Simulation summary

We ran DFT (r2SCAN) on a Ga atom (neighbours O at 1.82, 1.85 and 1.89 Å; nearest metal Zn at 2.71 Å; 1.74 Å from the defect) with the most spin in its sphere at an O vacancy (charge +1; the missing O was bonded to 1 In, 1 Ga and 1 Zn; nearest metals Ga at 1.7 Å, In at 2.2 Å, Zn at 3.0 Å, Zn at 3.4 Å and Zn at 3.8 Å) in a-InGaZnO4 at a low density of 5.24 g/cm³ (remark: a learned potential made the glass; this form is never the stable one in HSE06) and found that its local s spin magnetization inside the PAW sphere is 0.092 electrons, its p-electron spin moment of the atom within its PAW sphere is 0.112 electrons and its on-site d spin population (PAW sphere) is 0.003 electrons.

When NiSi(111) slab with Ni/Si termination and a CH adsorbate layer (slab area 1.16 × 10⁻¹⁴ cm² per cell) is calculated with rev-vdW-DF2, the work function for an areal density of 0.9 adsorbates per nm² is 4.78 eV, the Δq_Bader per adsorbate (mean, negative for electron gain) at 0.9 nm⁻² is -1.69 e, the work function for an areal density of 3.5 adsorbates per nm² is 4.38 eV, the Δq_Bader per adsorbate (mean, negative for electron gain) at 3.5 nm⁻² is -1.69 e, the work function for an areal density of 5.2 adsorbates per nm² is 4.16 eV and the Δq_Bader per adsorbate (mean, negative for electron gain) at 5.2 nm⁻² is -1.68 e.

When Ru(C2H5)Cl(CO)3 adsorbed on Ru(0001) is calculated with RPBE//rev-vdW-DF2 (remark: the same calculation in rev-vdW-DF2 missed its lab check; a ligand is bound by another atom than usual), the formation energy (reference states: Ru(s), CH4(g), H2O(g), HCl(g), H2(g)) is 6.07 eV.

We ran harmonic transition-state theory on rev-vdW-DF2 on the reaction C2* → 2 C* on Si-terminated TiSi(210) (axes b < c < a) (remark: this method missed its lab check on barriers; the surface itself rearranges; only an estimate, as no saddle converged) and found that its log10 of the forward rate constant in s⁻¹ at 200 °C is -2.5, its log10 of the forward rate constant in s⁻¹ at 300 °C is 0.3, its log10 of the forward rate constant in s⁻¹ at 400 °C is 2.2 and its lg(k_rev/s⁻¹) at 300 °C, site-normalised, unit coverages is 7.3.

When 90° Shockley partials in C (#227) (Burgers vector 1/6⟨112⟩, line along ⟨110⟩, glide plane (111), core structure: glide set, with the double-period reconstruction, dipole array with cores 12 Å apart) is calculated with DFT (r2SCAN) (remark: the same calculation in HSE06 missed its lab check), the highest occupied electronic state referenced to the bulk valence band edge (bulk Eg = 4.38 eV) is 0.01 eV and the lowest unoccupied level relative to the bulk VBM (bulk band gap 4.38 eV) is 3.88 eV.

We ran PBEsol on HSE06 geometries on interstitial H next to interstitial H in HfZrO4 (Pc) (polar orthorhombic phase, Hf and Zr in alternate (001) planes, charge -1, spin 1/2, about C1 symmetry, nucleus: H with 1 H at 0.82 Å, 1 Hf at 2.18 Å and 2 Zr at 2.22 to 2.48 Å, part of the defect, 2.63 Å from the atom with the most spin) (remark: this charge is never the stable one) and found that its ¹H isotropic hyperfine coupling constant is 74.9 MHz, its T(¹H) (A∥ = A_iso + 2T) is 9.02 MHz and its local spin population from Voronoi analysis is 0.122 electrons.

When polar orthorhombic Hf0.5Zr0.5O2 (space group 29) with cation-site Ni at 9.38% and compensating O vacancies on 4.69% of the O sublattice (fully relaxed, one Zr15Hf14Ni3O61 special quasirandom structure (SQS), single-domain, x_1 along the long axis and x_3 along P, with P referenced to fluorite) is calculated with r2SCAN+rVV10, the frozen-ion piezoelectric stress coefficient e33 is 0.52 C/m2, the relaxed-ion minus clamped-ion piezoelectric constant e33 is -1.56 C/m2 and the C33 at fixed internal atomic coordinates is 422 GPa.

When interstitial H near the interface of amorphous HfO2 on amorphous Al2O3 (0.3 Å into the amorphous Al2O3 from interface 2, bonded to 1 O at charge +1, bonded to 2 Hf at charge -1) is calculated with TASK (remark: one site in one model; not converged with the cell's size; its depth differs with its charge; the same calculation in HSE06 missed its lab check), the effective correlation energy U (negative for negative-U behavior), charge state 0 is -3.86 eV.

We ran ωB97M-V//ωB97X-D3(BJ) on the product complex of the gas-phase ligand exchange Co(acac)2 + AlH3 → CoH(acac) + AlH2(acac) (quartet; acac: acetylacetonate) (remark: not checked against measurements) and found that its ΔH(298 K) relative to separated reactants is -155.6 kJ mol⁻¹.

We ran optB88-vdW//r2SCAN+rVV10 on the reaction O-H* + HfCp(NMe2)3 → O-Hf(NMe2)3* + CpH (HfCp(NMe2)3 = (cyclopentadienyl)tris(dimethylamido)hafnium) on amorphous HfO2 with 6.7 OH/nm² (1.19 nm² of surface per supercell) (remark: r2SCAN+rVV10 missed its lab check on barriers; a higher saddle may lie on the way; crowded by its periodic images; one patch of a glass that a learned potential made; other bonds change too) and found that its apparent activation energy relative to the separated reactants is -0.77 eV.

We ran ωB97M-V//ωB97X-D3(BJ) on gaseous GaCl(OH2) (name: aquachlorogallium) and found that its Ga 4s component of the MO emptied upon vertical ionization is 46 %, its Cl 3p component of the MO emptied upon vertical ionization is 36 %, its Ga 4p component of the MO emptied upon vertical ionization is 12 % and its root-mean-square (RMS) radius of the orbital from which the electron is removed in vertical ionization is 1.9 Å.

We ran scalar-relativistic MP2 on the Ar + Y system (two neutral atoms in free space) (for the lowest-energy unrestricted determinant found) (remark: unlike r2SCAN's) and found that its excess of α over β electrons at an interatomic distance of 1 Å is 1, its excess of α over β electrons at an interatomic distance of 1.1 Å is 1 and its excess of α over β electrons at an interatomic distance of 1.2 Å is 1.

When one Y atom on free-standing monolayer h-BN with a single N vacancy is calculated with RPBE on r2SCAN+rVV10 geometries (remark: the same calculation in r2SCAN+rVV10 missed its lab check; a lower path may be missing), the ETS (through-sheet penetration, free atom = 0) is 1.32 eV and the energy of the penetration transition state referenced to the adatom on the pristine sheet is 1.26 eV.

When the reaction NH2* + H* → NH* + H2(g) (elimination from an adsorbed fragment; the group's H leaves with the other site's H) at two neighbouring top atoms (Ga-NH2 and Ga-H) on otherwise H-terminated GaN(0001) (H on 3 of every 4 surface atoms, 1.05 nm² slab cell) is calculated with rev-vdW-DF2//r2SCAN+rVV10 (remark: not checked against measurements; the surface rearranged as it relaxed), the activation energy is 1.84 eV and the barrier for the back reaction of the adsorbed products is 0.72 eV.

When a Zn atom (bonded to 4 O; 2.68 Å from the defect) at an O vacancy (charge +2; the missing O was bonded to 1 In, 1 Ga and 2 Zn; nearest metals Zn at 2.3 Å, In at 2.7 Å, Zn at 2.7 Å, Ga at 2.9 Å and Ga at 3.3 Å) in a-In–Ga–Zn–O with cation ratio In:Ga:Zn = 3:1:2 is calculated with DFT (r2SCAN) (remark: not checked against measurements; a learned potential made the glass; without the cell's charged background, about 0.2 eV higher per unit of positive charge; with the core hole its sign may differ), the Zn 1s binding energy shift in the initial-state approximation, relative to the Zn mean in the pristine film is 0.22 eV and the initial-state Zn 1s core-level binding energy shift relative to the same atom in the defect-free structure is 0.06 eV.

When aqueous Hf-O scission with OH⁻ as the etching species (Hf(OH)3-OHf(OH)3 cluster for HfO2) (reactants plus 3 explicit H2O, etchant conc. 1 M, hydrolysis route) is calculated with ωB97M-V/C-PCM//B3LYP-D4 (remark: this method missed its lab check; the metal has fewer neighbors than in many solids, so may react far more easily than its film; the metal may hold too few waters; ωB97M-V's barriers on metals are below measured ones; forms with a further bridge, which can be much lower, were left out), the largest free energy barrier at 25 °C measured from the reactants or any preceding minimum is 60.8 kJ mol⁻¹ and the base-10 logarithm of the per-bond Eyring rate in s⁻¹ at 25 °C and an etchant concentration of 1 mol L⁻¹ is 2.1.

When the etch step CF4(g) → CF2 (on 1 N) + 2 F (each on 1 Si) (CF4 breaking its C-F bond) on bare (0001) face of beta-phase Si3N4 (periodic surface cell, 1.50 nm² in area) is calculated with HSE06-D3(BJ)//r2SCAN+rVV10 (remark: not checked against measurements; the surface is metastable, as it has a lower form), the binding energy of the reactant on the surface before reaction (negative if bound) is -0.27 eV and the reaction energy from the separated reactants to the product is -4.67 eV.

We ran optB88-vdW//rev-vdW-DF2 on IrF6 (Pnma) (remark: not checked against measurements; open d shells are described poorly without a U) and found that its enthalpy of formation at 298 K from solid Ir and F2 gas at 1 bar (harmonic approximation) is -1.566 eV/atom.

We ran HSE06+rVV10 on r2SCAN+rVV10 geometries on single Li atom on freestanding pristine monolayer 1H-MoS2 (as adsorbed, periodic sheet model with 81 atoms) (remark: the spin state depends on the k-mesh) and found that its HOMO level, with the atom-side vacuum level as zero is -4.09 eV and its LUMO level, with the atom-side vacuum level as zero is -3.80 eV.

We ran hybrid DFT (HSE06) on a Ca_Sn center in tetragonal rutile SnO2 (remark: the carriers may be the host's own; a charge may not be stable) and found that its most positive stable charge is 1 e.

We ran DFT (r2SCAN) on interstitial H near the interface of SiO2 on GaN(1-100) (5.7 Å into the GaN from interface 1, bonded to 1 Ga + 1 N at charge +1, bonded to 3 Ga at charge -1) (remark: one site in one model; the same calculation in HSE06 missed its lab check) and found that its ε(+1/-1) − E_VBM, GaN is 2.17 eV.

When the reaction Zr(N(CH3)2)* → Zr* + N(CH3)2* on Si-terminated ZrSi2(021) (axes c < a < b) is calculated with RPBE//rev-vdW-DF2 (remark: this method puts whole depositions too far uphill), the surface reaction energy ΔE, each adsorbate in its own cell is 0.55 eV.

When the mean line of the regular W atoms inside the monolayer WSe2 in a stack of amorphous HfO2 film on a monolayer of WSe2 is calculated with HSE06 ΔSCF on HSE06+D3(BJ) geometries (remark: one small model of the interface), the core-level W 4f7/2 binding energy (from the valence band maximum of monolayer WSe2, calibrated to one measured line) is 31.66 eV.

We ran ωB97X-D3(BJ) on gaseous Ga(OMe)2⁻ (singlet, anion of: dimethoxogallium) and found that its minimum center–ligand bond length r(Ga–O) is 1.899 Å, its longest centre–ligand distance r_max(Ga–O) is 1.931 Å and its θ_O-Ga-O is 97 degrees.